First-principles data

VNdO₃ (P2₁/m) was studied in r2SCAN+U, where its rigidity modulus equals 86 GPa and its Young's modulus equals 223 GPa.
GaCr₅(101̄2) surface (P3̄m1) was studied in r²SCAN, where its WF equals 3.70 eV.